DFT results

compound  space group  case  method  remark  result  expt.
C40 NbSi2  P6422  Cr substituting for Nb, 16.7% Cr  r²SCAN  -  lattice parameter along the a axis 4.754 Å; lattice parameter c 6.527 Å; mean distance between the dopant and its 10 nearest neighbours 2.641 Å; relative change in mean atomic volume -3.027 %  -
InGa₅PAs₅  #6  neutral missing Ga atom (site 2 of 5), 24-atom cell, chemical potentials of the pure elements  r²SCAN+D4  doubtful  defect formation enthalpy ΔH_f 3.63 eV  -
4H-silicon carbide  -  Ni-for-Si substitution (site 1 of 2), 6.25% Ni doping  GFN1-xTB (tight binding)  -  computed largest E_g near the Fermi energy 1.516 eV; computed energy of the lowest unoccupied state relative to the highest occupied state 0.000 eV  undoped SiC (4H, P63mc): band gap = 3.3 eV (approximate)
Rb₂PdBrCl₂I  #38  -  r²SCAN  -  computed VBM–CBM gap 1.25 eV  -